Calculated properties

Formula & Symmetry & System & Functional & Remark & Result \\
\hline
orthorhombic Co2YAsN & Cmcm, #63 & (001) facet, top layer half a plane of YAs, then Co & DFT-r2SCAN & - & outer atoms move out from slab middle (Y) -0.16 Å; outer atoms move out from slab middle (As) 0.22 Å \\
AgBO2 & Cc & Si on B's site & r2SCAN with HSE06 band edges & - & unpaired electrons (charge +1) 0.00; unpaired electrons (charge 0) 1; unpaired electrons (charge -1) 0.00 \\
rhombohedral magnesium orthotellurate & R3, #146 & Al on the Mg site (Al_{Mg}), site 3a at 0 0 0 & r2SCAN with HSE06 band edges & further charges may be stable & unpaired electrons (charge +1) 0.00; unpaired electrons (charge 0) 1 \\
orthorhombic CoScP & Pnma, #62 & (100) facet, top layer Sc, then Co & DFT-r2SCAN & - & surface energy 2.04 J/m² \\